When the hexagonal Laves phase MgIr₂ (11-22) surface is calculated with DFT (PBEsol), the γ_surf is 2.14 J/m^2.
We ran DFT (r2SCAN) on the (110) surface of Ba(N3)2 [P21/m] and found that its γ_surf is 0.28 J/m^2.